Relaxed structures from a DFT study of the etch step HF(g) → F (on 1 Zr) + H (on 1 O), with the surface's Zr-F and Zr-F formed, and O-Zr and Zr-F parted (HF splitting its H-F bond, starting over Zr and O) on fluorinated monoclinic ZrO2(-111), with 18.0 F per nm²

They can include metastable forms, forms that only their symmetry keeps from distorting, and reference structures, such as a clean host or a free molecule. Many lattices were held, and may come from another functional. Learned potentials proposed many of the starting structures, and made any amorphous part.

A slab (49 F, 1 H, 48 O and 36 Zr atoms), relaxed in r2SCAN+rVV10 with the first 48 atoms held:
134
Lattice="11.9703 0 0 -4.9808 11.1149 0 0 0 25" pbc="T T F"
F 9.416 1.998 6.005
F 3.769 5.708 6.004
F -1.879 9.416 6
F 6.556 1.361 6.582
F 0.907 5.067 6.582
F 7.224 8.771 6.582
F 2.499 2.951 6.812
F 8.819 6.657 6.812
F 3.168 10.36 6.813
F -0.054 2.424 6.918
F 6.268 6.127 6.92
F 0.618 9.832 6.919
F 1.662 0.015 7.116
F 7.983 3.722 7.116
F 2.332 7.427 7.116
F 10.669 0.321 7.457
F 5.018 4.027 7.457
F -0.633 7.733 7.457
Zr 9.733 2.516 7.792
Zr 4.082 6.221 7.793
Zr -1.568 9.925 7.79
O 4.276 0.652 7.855
O -1.375 4.358 7.854
O 4.945 8.062 7.856
Zr 6.382 0.217 8.083
Zr 0.73 3.923 8.081
Zr 7.05 7.628 8.082
Zr 3.832 2.529 8.253
Zr -1.818 6.235 8.253
Zr 4.502 9.94 8.254
F 8.421 0.907 8.529
F 2.77 4.612 8.528
F -2.88 8.319 8.529
Zr 0.496 0.382 8.725
Zr 6.815 4.087 8.724
Zr 1.165 7.793 8.724
F 1.828 2.098 8.913
F 8.149 5.802 8.914
F 2.499 9.507 8.915
O 5.924 2.207 8.965
O 0.273 5.912 8.964
O 6.593 9.617 8.966
O -0.662 2.122 9.224
O 5.658 5.827 9.225
O 0.008 9.533 9.225
O 8.57 3.279 9.473
O 2.92 6.984 9.473
O -2.73 10.69 9.473
O 3.839 2.982 10.213
O -1.81 6.634 10.198
O 4.522 10.382 10.195
O 6.632 0.278 10.512
O 0.998 3.9 10.519
O 7.35 7.626 10.518
O 0.225 0.273 10.843
O 6.549 4 10.845
O 0.897 7.717 10.826
Zr -0.054 5.719 11.107
Zr 6.214 9.416 11.132
Zr 5.522 2.044 11.151
O 4.935 7.859 11.243
O 4.228 0.467 11.314
Zr -0.285 2.348 11.347
Zr 0.372 9.782 11.317
O -1.372 4.16 11.392
Zr 6.054 6.057 11.36
O 9.716 1.737 11.548
Zr 2.969 7.255 11.549
O -1.61 9.136 11.527
Zr -2.701 10.928 11.525
Zr 8.615 3.54 11.552
O 4.11 5.443 11.58
Zr 8.418 0.188 11.732
Zr -2.877 7.543 11.748
Zr 2.765 3.896 11.792
O 2.412 9.379 11.989
O 1.744 1.875 12.088
O 8.148 5.558 12.114
O 1.717 5.678 12.242
O 7.297 1.989 12.376
O -3.996 9.31 12.404
O -1.092 6.734 12.624
O 4.374 2.9 12.741
O 5.152 10.344 12.673
O 6.2 6.47 13.406
O 0.375 10.001 13.399
O -0.329 2.463 13.482
O 3.498 7.791 13.583
O -2.341 11.067 13.643
O 9.014 3.643 13.727
O 8.09 0.089 13.906
F 6.384 3.886 13.888
O 2.229 3.62 13.996
O -3.146 7.326 13.952
F 1.006 7.462 14.026
F -0.044 5.059 14.117
Zr 2.18 9.282 14.102
F -4.829 11.079 14.117
Zr 1.493 1.665 14.185
Zr 7.85 5.461 14.257
F 5.567 1.266 14.352
O 3.96 5.358 14.524
F 6.188 8.824 14.517
Zr -1.035 7.087 14.557
Zr 7.503 2.128 14.737
Zr 4.369 3.446 14.701
Zr -3.6 9.317 14.676
Zr 5.085 10.746 14.664
Zr 4.878 7.121 15.003
Zr -1.195 3.456 15.127
O -1.538 8.926 15.07
Zr -0.721 10.796 15.128
Zr 1.879 5.362 15.219
O 9.624 1.617 15.329
F 3.309 1.743 15.354
F -2.145 5.506 15.409
F 3.831 9.358 15.514
F 6.542 5.877 15.749
F 0.285 1.94 15.792
F 7.991 3.83 15.831
F 1.05 9.662 15.762
F -2.979 10.848 15.931
F 2.789 6.981 15.996
F 5.734 2.965 16.055
F 0.233 6.613 16.098
F 0.556 4.227 16.235
F 7.408 1.017 16.294
H 9.631 1.573 16.31
F 8 8.332 16.261
F 3.035 4.127 16.385
F 6.004 10.656 16.354
F 5.144 7.598 16.821
F 4.507 0.139 16.941
F 10.304 3.296 16.978
